When KNiSnO₄ (C2) is calculated with r2SCAN+U, the maximum local magnetic moment is 1.67 μ_B, the magnetisation μ_0M is 0.00 T and the energy of the lowest non-ferromagnetic order relative to the ferromagnetic state is -2 meV per magnetic atom.